Calculated properties

Task: estimate the rev-vdW-DF2 result for an ordered monolayer of the alcohol C12H26O (R-OH → RO* + ½ H2, R = dodecyl) on bare (0001)-oriented cobalt surface (4.76 molecules per square nanometre, with 1 in the computational cell) (remark: not checked against measurements; uncertain by about 0.2 μB).
Answer: Δμ_spin of the ferromagnetic slab (coated − uncoated) 0.1 μB per molecule